{"formula": "C13H12N2O4S2", "sg": "No. 2", "xc": "r2SCAN+rVV10", "atomic volume [Å³/atom]": 11}
{"formula": "Tl2H2Te", "sg": "No. 166", "xc": "r2SCAN+rVV10", "ΔE(VB1–VB2) [eV]": 1.61}